gaseous GeS, name: germanium monosulfide
functional: binary-encounter-Bethe (BEB) theory on G0W0 levels//ωB97X-D3(BJ)
remark: not checked against measurements
electron-impact total ionization cross section (TICS) at 12 eV: 0.958 Å²
electron-impact total ionization cross section (TICS) at 15 eV: 2.46 Å²
electron-impact total ionization cross section (TICS) at 20 eV: 4.54 Å²
electron-impact total ionization cross section (TICS) at 30 eV: 6.85 Å²
electron-impact total ionization cross section (TICS) at 50 eV: 7.99 Å²
electron-impact total ionization cross section (TICS) at 70 eV: 7.80 Å²

gaseous SiF3(NHtBu), name: (tert-butylamino)trifluorosilane
functional: binary-encounter-Bethe (BEB) theory on G0W0 levels//ωB97X-D3(BJ)
remark: not checked against measurements
electron-impact total ionization cross section (TICS) at 12 eV: 0.193 Å²
electron-impact total ionization cross section (TICS) at 15 eV: 1.14 Å²
electron-impact total ionization cross section (TICS) at 20 eV: 4.57 Å²
electron-impact total ionization cross section (TICS) at 30 eV: 10.7 Å²
electron-impact total ionization cross section (TICS) at 50 eV: 16.5 Å²
electron-impact total ionization cross section (TICS) at 70 eV: 18.3 Å²

gaseous SnH3(vinyl), name: trihydrido(vinyl)tin
functional: binary-encounter-Bethe (BEB) theory on G0W0 levels//ωB97X-D3(BJ)
remark: not checked against measurements
electron-impact total ionization cross section (TICS) at 12 eV: 0.412 Å²
electron-impact total ionization cross section (TICS) at 15 eV: 2.01 Å²
electron-impact total ionization cross section (TICS) at 20 eV: 4.65 Å²
electron-impact total ionization cross section (TICS) at 30 eV: 8.13 Å²
electron-impact total ionization cross section (TICS) at 50 eV: 10.4 Å²
electron-impact total ionization cross section (TICS) at 70 eV: 10.6 Å²

gaseous AlCl2(OSiH3), name: dichloro(siloxo)aluminium
functional: binary-encounter-Bethe (BEB) theory on G0W0 levels//ωB97X-D3(BJ)
remark: not checked against measurements
electron-impact total ionization cross section (TICS) at 12 eV: 0.0118 Å²
electron-impact total ionization cross section (TICS) at 15 eV: 1.57 Å²
electron-impact total ionization cross section (TICS) at 20 eV: 5.23 Å²
electron-impact total ionization cross section (TICS) at 30 eV: 10.2 Å²
electron-impact total ionization cross section (TICS) at 50 eV: 14.0 Å²
electron-impact total ionization cross section (TICS) at 70 eV: 14.6 Å²

gaseous Y(NCO)3, name: tris(isocyanato)yttrium
functional: binary-encounter-Bethe (BEB) theory on G0W0 levels//ωB97X-D3(BJ)
remark: not checked against measurements
electron-impact total ionization cross section (TICS) at 12 eV: 0.380 Å²
electron-impact total ionization cross section (TICS) at 15 eV: 1.78 Å²
electron-impact total ionization cross section (TICS) at 20 eV: 5.23 Å²
electron-impact total ionization cross section (TICS) at 30 eV: 10.6 Å²
electron-impact total ionization cross section (TICS) at 50 eV: 15.9 Å²
electron-impact total ionization cross section (TICS) at 70 eV: 17.6 Å²

gaseous NbCl4(NCO), name: tetrachloro(isocyanato)niobium
functional: binary-encounter-Bethe (BEB) theory on G0W0 levels//ωB97X-D3(BJ)
remark: not checked against measurements
electron-impact total ionization cross section (TICS) at 12 eV: 0.226 Å²
electron-impact total ionization cross section (TICS) at 15 eV: 2.60 Å²
electron-impact total ionization cross section (TICS) at 20 eV: 7.84 Å²
electron-impact total ionization cross section (TICS) at 30 eV: 15.0 Å²
electron-impact total ionization cross section (TICS) at 50 eV: 20.9 Å²
electron-impact total ionization cross section (TICS) at 70 eV: 22.1 Å²

gaseous AlH3(CO), name: carbonyltrihydridoaluminium
functional: binary-encounter-Bethe (BEB) theory on G0W0 levels//ωB97X-D3(BJ)
remark: not checked against measurements
electron-impact total ionization cross section (TICS) at 12 eV: 0.296 Å²
electron-impact total ionization cross section (TICS) at 15 eV: 1.36 Å²
electron-impact total ionization cross section (TICS) at 20 eV: 3.05 Å²
electron-impact total ionization cross section (TICS) at 30 eV: 5.42 Å²
electron-impact total ionization cross section (TICS) at 50 eV: 7.03 Å²
electron-impact total ionization cross section (TICS) at 70 eV: 7.23 Å²

gaseous NHtBu, name: tert-butylaminyl radical
functional: binary-encounter-Bethe (BEB) theory on Hartree-Fock orbitals with an ωB97M-V threshold
remark: not checked against measurements; its ionization threshold is unsure
electron-impact total ionization cross section (TICS) at 12 eV: 0.173 Å²

gaseous YCl3(PH3), name: trichloro(phosphine)yttrium
functional: binary-encounter-Bethe (BEB) theory on G0W0 levels//ωB97X-D3(BJ)
remark: not checked against measurements
electron-impact total ionization cross section (TICS) at 12 eV: 0.402 Å²
electron-impact total ionization cross section (TICS) at 15 eV: 3.55 Å²
electron-impact total ionization cross section (TICS) at 20 eV: 8.49 Å²
electron-impact total ionization cross section (TICS) at 30 eV: 14.7 Å²
electron-impact total ionization cross section (TICS) at 50 eV: 19.1 Å²
electron-impact total ionization cross section (TICS) at 70 eV: 19.7 Å²

gaseous MoF5(NiPr2), name: (diisopropylamido)pentafluoromolybdenum
functional: binary-encounter-Bethe (BEB) theory on G0W0 levels//ωB97X-D3(BJ)
remark: not checked against measurements
electron-impact total ionization cross section (TICS) at 12 eV: 0.143 Å²
electron-impact total ionization cross section (TICS) at 15 eV: 1.37 Å²
electron-impact total ionization cross section (TICS) at 20 eV: 6.80 Å²
electron-impact total ionization cross section (TICS) at 30 eV: 16.0 Å²
electron-impact total ionization cross section (TICS) at 50 eV: 24.7 Å²
electron-impact total ionization cross section (TICS) at 70 eV: 27.7 Å²

gaseous NbBr5, name: niobium pentabromide
functional: binary-encounter-Bethe (BEB) theory on G0W0 levels//ωB97X-D3(BJ)
remark: not checked against measurements
electron-impact total ionization cross section (TICS) at 12 eV: 1.45 Å²
electron-impact total ionization cross section (TICS) at 15 eV: 6.09 Å²
electron-impact total ionization cross section (TICS) at 20 eV: 13.0 Å²
electron-impact total ionization cross section (TICS) at 30 eV: 20.9 Å²
electron-impact total ionization cross section (TICS) at 50 eV: 25.9 Å²
electron-impact total ionization cross section (TICS) at 70 eV: 26.1 Å²

gaseous H2S2, name: disulfane
functional: binary-encounter-Bethe (BEB) theory on G0W0 levels//ωB97X-D3(BJ)
remark: not checked against measurements
electron-impact total ionization cross section (TICS) at 12 eV: 0.629 Å²
electron-impact total ionization cross section (TICS) at 15 eV: 1.83 Å²
electron-impact total ionization cross section (TICS) at 20 eV: 3.94 Å²
electron-impact total ionization cross section (TICS) at 30 eV: 6.61 Å²
electron-impact total ionization cross section (TICS) at 50 eV: 8.38 Å²
electron-impact total ionization cross section (TICS) at 70 eV: 8.47 Å²